Simulation summary

compound, system, functional, length of the new Mo-F bond in the product [Å]
TiN(111) with F adsorbed at full coverage in the would-be N positions of the next layer, "reaction Mo(CO)6 → Mo(CO)5* + CO, slab cell with a surface area of 0.93 nm²", r2SCAN+rVV10, 2.44